Calculated properties

Crystal  Space group  System  Method  Valence band maximum below the vacuum level [eV]
AgCrF$_4$ (001)  P2$_1$/c, #14  outermost layer F, subsurface F and AgCr, from the bulk band edges  r²SCAN+U  6.3
Hg$_2$BeTe$_3$ (010)  Cmc2$_1$, #36  outermost layer Te, subsurface Be, from the bulk band edges  hybrid DFT (HSE06)  5.3
Ge$_2$MoO$_6$ (110)  C2/c, #15  outermost layer Ge, subsurface 3 O, from the bulk band edges  hybrid DFT (HSE06)  6.7
BiScV$_2$O$_8$ (11$\bar{2}$0)  P$\bar{3}$m1, #164  outermost layer 2 O, subsurface BiScV$_2$O$_4$, from the bulk band edges  hybrid DFT (HSE06)  8.8
BaCuScSeS$_2$ (130)  Cmcm, #63  outermost layer Cu, subsurface Ba, from the bulk band edges  DFT (r2SCAN)  3.8
GdCuO2  R-3m  (01-15) surface, ending in half a plane of Cu over GdO2, from the bulk band edges  DFT (r2SCAN)  4.5
Ag2TeO3  P21/c  (010) surface, ending in O over Ag, from the bulk band edges  DFT (r2SCAN)  6.4
Cu2InGaTe2Se2  C2  (11-1) surface, ending in Se over In, from the bulk band edges  hybrid DFT (HSE06)  5.5
BiSbSe3  Pnma  (103) surface, ending in Se over Se, Se, BiSb (out of BiSbSe) and BiSbSe, from the bulk band edges  hybrid DFT (HSE06)  5.6
Y$_2$HfO$_5$ (001)  Cmcm, #63  outermost layer Y, subsurface O, from the bulk band edges  hybrid DFT (HSE06)  5.2
spinel Ni$_2$GeO$_4$ (311)  -  outermost layer a half layer of Ni, subsurface 4 O, from the bulk band edges  r²SCAN+U  6.7
CaMg$_3$SiN$_4$ (001)  I4$_1$/a, #88  outermost layer Ca, subsurface N, from the bulk band edges  hybrid DFT (HSE06)  3.8